Computed values

With DFT (r2SCAN), we obtain for ZnBiBa2O6 [No. 225] a maximum oxygen nuclear quadrupole resonance (NQR) frequency of 2.49 MHz.
With r2SCAN+U, we obtain for MnMg3K4F12 [No. 229] a magnetic moment on the manganese atom of 4.23 μB.
Calculations on TlMgNpBr6 [P-31c] with r2SCAN+U yield an average Bader volume of Tl of 34.7 Å^3, an average Bader volume of Mg of 6.1 Å^3, an average Bader volume of Np of 22.4 Å^3 and an average Bader volume of Br of 42.0 Å^3.
With DFT (r2SCAN), we obtain for Ga2Pt9Ti [No. 123] a Re εr at 633 nm wavelength of 14 and an imaginary dielectric function ε2(633 nm) of 39.